Calculated properties

| Compound | Symmetry | Case | Method | Remark | Principal ²⁹Si hyperfine value (smallest in size) [MHz] | Principal ²⁹Si hyperfine value (middle in size) [MHz] | Principal ²⁹Si hyperfine value (largest in size) [MHz] |
|---|---|---|---|---|---|---|---|
| diamond cubic elemental silicon | - | In–Ni complex (In<sub>Si</sub>–Ni<sub>i</sub>), charge 0, spin 1/2, about Cs symmetry, nucleus: Si with 1 Ni at 2.27 Å and 4 Si at 2.34 to 2.45 Å, 2.27 Å from the atom with the most spin | HSE06 | the isotropic part lacks core polarization | -0.01 | 0.28 | -29.6 |
| β-trisilicon tetranitride | - | Ag on the Si site (Ag<sub>Si</sub>), charge 0, spin 3/2, about Cs symmetry, nucleus: Si with 4 N at 1.67 to 1.75 Å, 3.61 Å from the atom with the most spin, mean of 2 alike | HSE06 | the isotropic part lacks core polarization | 3.51 | 3.60 | 4.23 |
| zinc-blende Si<sub>0.5</sub>Ge<sub>0.5</sub> | F-43m, no. 216 | Mn on the Si site (Mn<sub>Si</sub>), an ordered alloy, charge 0, spin 3/2, about C3v symmetry, nucleus: Si with 4 Ge at 2.40 to 2.41 Å, 3.92 Å from the atom with the most spin, mean of 6 alike | HSE06 | may be spin-contaminated; sensitive to the k-mesh; the isotropic part lacks core polarization | -2.35 | -4.39 | -4.86 |
| 4H-carborundum | P6<sub>3</sub>mc, no. 186 | Cl–Ti complex (Cl<sub>C</sub>–Ti<sub>Si</sub>), 4H polytype, charge 0, spin 1/2, on the quasi-cubic site of C and the quasi-cubic site of Si, about Cs symmetry, nucleus: Si with 4 C at 1.84 to 1.94 Å, 2.7 Å from the atom with the most spin, mean of 2 alike | HSE06 | the ground state is unsure; the isotropic part lacks core polarization | -23.4 | -24.5 | -26.9 |
| wurtzite AlN | P63mc | C on N's site next to Si on Al's site, charge +1, spin 1/2, about Cs symmetry, nucleus: Si with 3 N at 1.78 Å and 1 C at 1.82 Å, part of the defect, 1.82 Å from the atom with the most spin | HSE06 | the isotropic part lacks core polarization | 27.9 | 28.6 | 29.2 |
| sinoite (disilicon dinitride oxide) | - | Co on the Si site (Co<sub>Si</sub>), charge -2, spin 3/2, about C1 symmetry, nucleus: Si with 1 O at 1.64 Å and 3 N at 1.65 to 1.75 Å, 3.16 Å from the atom with the most spin | HSE06 | the isotropic part lacks core polarization | -0.16 | -0.76 | -1.57 |
| ordered Hf<sub>0.5</sub>Zr<sub>0.5</sub>O<sub>2</sub> | Pc, no. 7 | N–Si complex (N<sub>O</sub>–Si<sub>Hf</sub>), polar orthorhombic phase, Hf and Zr in alternate (001) planes, charge 0, spin 1/2, on the O site with 2 Hf and 1 Zr at a mean 2.11 Å, about C1 symmetry, nucleus: Si with 4 O at 1.68 to 1.98 Å and 1 N at 1.83 Å, part of the defect, 1.83 Å from the atom with the most spin | HSE06 | this charge is never the stable one; the isotropic part lacks core polarization | 39.5 | 41.0 | 42.8 |